{"formula": "Ag1 Mg2 Ni1", "sg": "Fm-3m", "case": "(110) facet, 8.9 Å slab", "xc": "PET-OMat-S (machine-learned potential)", "γ_surf [J m⁻²]": 0.97}
{"formula": "F6 Ru1 Tl1", "sg": "R-3m", "case": "(11-20) facet, 7.7 Å slab", "xc": "r2SCAN meta-GGA", "remark": "doubtful: it includes the strain energy of another functional's geometry", "γ_surf [J m⁻²]": 0.10}
{"formula": "Mg1 O4 Ru1", "sg": "P2/c", "case": "(001) facet, 10.1 Å slab", "xc": "DFT (PBEsol)", "γ_surf [J m⁻²]": 1.18}
{"formula": "vanadium dioxide", "sg": "I4/m", "case": "(110) facet, 14.1 Å slab", "xc": "r2SCAN meta-GGA", "γ_surf [J m⁻²]": 0.37}
{"formula": "FeCoNi2", "sg": "P-3m1", "case": "(10-10) surface, 8.5 Å film", "xc": "SevenNet-0 (machine-learned potential)", "γ_surf [J m⁻²]": 1.90}
{"formula": "dicopper tin trisulfide", "sg": "Imm2", "case": "(010) facet, 5.7 Å slab", "xc": "r2SCAN meta-GGA", "γ_surf [J m⁻²]": 0.37}
{"formula": "ZnPbF6", "sg": "R-3", "case": "(11-20) surface, 13.1 Å film", "xc": "DFT (PBEsol)", "γ_surf [J m⁻²]": 0.55}
{"formula": "Al1 Ga1 In2 Te4", "sg": "I-42m", "case": "(100) facet, 8.3 Å slab", "xc": "r2SCAN+SOC", "remark": "doubtful: it includes the strain energy of another functional's geometry", "γ_surf [J m⁻²]": 0.16}
{"formula": "Cu1 Pt4", "sg": "I4/m", "case": "(110) facet, 4.3 Å slab", "xc": "CHGNet 0.3.0 (machine-learned potential)", "γ_surf [J m⁻²]": 1.47}
{"formula": "Ge1 In4 S3", "sg": "Pmmn", "case": "(001) facet, 8.5 Å slab", "xc": "DFT-LDA", "remark": "doubtful: it includes the strain energy of another functional's geometry", "γ_surf [J m⁻²]": 0.44}
{"formula": "Ga2 In3 P5", "sg": "I-4m2", "case": "(100) facet, 8.0 Å slab", "xc": "LAK", "remark": "doubtful: it includes the strain energy of another functional's geometry", "γ_surf [J m⁻²]": 0.77}
{"formula": "Hf1 In6 Ti5", "sg": "Immm", "case": "(001) facet, 12.6 Å slab", "xc": "r2SCAN+SOC", "γ_surf [J m⁻²]": 1.35}
{"formula": "As1 La1 Ru2 Si1", "sg": "I4mm", "case": "(100) facet, 12.6 Å slab", "xc": "DFT (PBEsol)", "γ_surf [J m⁻²]": 1.95}
{"formula": "Ag1 Cu1 In1 Mg1", "sg": "F-43m", "case": "(110) facet, 4.6 Å slab", "xc": "DFT (PBEsol)", "γ_surf [J m⁻²]": 0.85}
{"formula": "Al3 Cu3 Pt4", "sg": "P3m1", "case": "(11-20) facet, 6.2 Å slab", "xc": "DFT (PBEsol)", "γ_surf [J m⁻²]": 1.55}
{"formula": "Au2 Ca1 Pd3", "sg": "R-3m", "case": "(0001) facet, 7.0 Å slab", "xc": "PET-OMat-S (machine-learned potential)", "γ_surf [J m⁻²]": 0.94}
{"formula": "Au1 Ni1 Pd2", "sg": "P4/mmm", "case": "(110) facet, 5.9 Å slab", "xc": "GAM", "remark": "doubtful: it includes the strain energy of another functional's geometry", "γ_surf [J m⁻²]": 1.17}
{"formula": "V2 W1", "sg": "P-3m1", "case": "(10-10) facet, 7.3 Å slab", "xc": "DFT (PBEsol)", "γ_surf [J m⁻²]": 3.18}
{"formula": "C2 Ga2 Ta1 Ti3", "sg": "P3m1", "case": "(11-20) facet, 7.6 Å slab", "xc": "DFT (PBEsol)", "γ_surf [J m⁻²]": 2.77}
{"formula": "Zn2TaN3", "sg": "Cmc21", "case": "(100) surface, 4.9 Å film", "xc": "HSE06 hybrid DFT", "γ_surf [J m⁻²]": 1.05}
{"formula": "Ta1 W2", "sg": "C2/m", "case": "(100) facet, 9.6 Å slab", "xc": "EAM (force field)", "γ_surf [J m⁻²]": 2.71}
{"formula": "Au4 Rh1 Sc5", "sg": "P4/mmm", "case": "(110) facet, 4.7 Å slab", "xc": "DFT (PBEsol)", "γ_surf [J m⁻²]": 1.27}
{"formula": "Ir4 Mg1 Sc5", "sg": "P4/mmm", "case": "(101) facet, 12.3 Å slab", "xc": "DFT (PBEsol)", "γ_surf [J m⁻²]": 2.17}
{"formula": "Au4Cu4Sn", "sg": "I4/m", "case": "(001) surface, 6.5 Å film", "xc": "DFT (PBEsol)", "γ_surf [J m⁻²]": 1.08}
{"formula": "Ra2 Si1", "sg": "Fm-3m", "case": "(110) facet, 11.4 Å slab", "xc": "PET-MAD-S 1.6 (machine-learned potential)", "γ_surf [J m⁻²]": 0.46}
{"formula": "Co2 Ni1 Ta1", "sg": "I-4m2", "case": "(100) facet, 7.2 Å slab", "xc": "HSE06 hybrid DFT", "remark": "doubtful: it includes the strain energy of another functional's geometry", "γ_surf [J m⁻²]": 2.60}
{"formula": "CrN", "sg": "P63/mmc", "case": "(11-20) surface, 4.0 Å film", "xc": "r2SCAN meta-GGA", "remark": "doubtful: it includes the strain energy of another functional's geometry", "γ_surf [J m⁻²]": 2.79}
{"formula": "HfN", "sg": "P63/mmc", "case": "(10-10) surface, 5.4 Å film", "xc": "r2SCAN meta-GGA", "γ_surf [J m⁻²]": 2.12}
{"formula": "Ge2 Nb2 Ta1", "sg": "P4/mbm", "case": "(100) facet, 10.2 Å slab", "xc": "DFT (PBEsol)", "γ_surf [J m⁻²]": 2.31}
{"formula": "As4 Ga4 Hg1 S1", "sg": "R3m", "case": "(11-20) facet, 8.0 Å slab", "xc": "HSE06 hybrid DFT", "γ_surf [J m⁻²]": 0.54}
{"formula": "Ag2 Au1 Ga1 La4", "sg": "R-3m", "case": "(11-20) facet, 7.9 Å slab", "xc": "r2SCAN+SOC", "γ_surf [J m⁻²]": 0.85}
{"formula": "Pd2AuAg2In2", "sg": "C2/m", "case": "(110) surface, 11.3 Å film", "xc": "HSE03", "remark": "doubtful: it includes the strain energy of another functional's geometry", "γ_surf [J m⁻²]": 0.99}